Calculated properties

At the DFT (PBEsol) level, monolayer GeS (SnS type) (-2% zigzag strain, transverse lattice parameter fixed, optimized from a polar starting geometry) (remark: not checked against measurements) shows a lattice constant along the armchair axis of 4.031 Å, a lattice constant along the zigzag axis of 3.661 Å, a thickness between its outer atomic planes of 2.44 Å, a polar displacement of the metals along the armchair axis of 0.339 Å, an in-plane 2D polarization of 383 pC/m and an effective charge of a metal atom over its polar displacement of 5.2 e.